Computed values

compound, space group, case, functional, remark, result
BiAsS, C2/m, 1 GPa, HSE06+D3(BJ), without LO-TO splitting, highest optical phonon frequency at Γ 228 1/cm
normal spinel magnesium orthostannate, -, -, HSE06+BSE, -, refractive index n at 589 nm with electron-hole interaction 1.992